La3FeO6 in R3, Bi incorporated on the La sublattice (Bi_La) (site 1 of 3), 1-in-12 replacement by RPBE => computed widest gap near the Fermi level 0.723 eV, computed gap between filled and empty levels 0.723 eV
(11-20)-oriented MgZnSe2 surface in P3m1, 8.2 Å thick film by DFT-PBE => computed band gap 2.45 eV
monoclinic NaOH by SCAN => computed smallest direct gap 3.629 eV
Pt4SeS5Te2, two-dimensional (2D) nanosheet by DFT (LDA) (remark: doubtful) => ionization energy 5.53 eV